Formula  Space group  System  Functional  Remark  Result
NiFe3O6  Cmmm  -4.5% uniaxial strain along [001]  PBEsol  -  average DOS within approximately ±0.2 eV of the Fermi level 0.701 states/eV per atom; electron spin polarization in an energy window around E_F -12.50 %; maximum atom-resolved spin moment 2.078 Bohr magnetons
BaCu2Sn2  P4/nmm  -  PBEsol  doubtful  average DOS within approximately ±0.2 eV of the Fermi level 0.557 states/eV per atom
1T-NbS2  P-3m1  -1.5% uniaxial strain along [0001]  GFN1-xTB (tight binding)  doubtful: it relaxed to a cell whose proportions differ from the given one's by over 8%  average DOS within approximately ±0.2 eV of the Fermi level 1.143 states/eV per atom; mean Fermi velocity ⟨v_F⟩ 1.987 10⁵ m/s; E(ε) − E(0) 2.289 meV/atom; stress along the uniaxial loading direction (positive for tension) -2.671 GPa
Co2PtPd  P4/mmm  -0.5% uniaxial strain along [001]  r2SCAN  -  average DOS within approximately ±0.2 eV of the Fermi level 0.794 states/eV per atom; electron spin polarization in an energy window around E_F -64.40 %; maximum atom-resolved spin moment 2.163 Bohr magnetons; M_orb for the most magnetic atomic species 0.103 Bohr magnetons; stress along the uniaxial loading direction (positive for tension) -1.041 GPa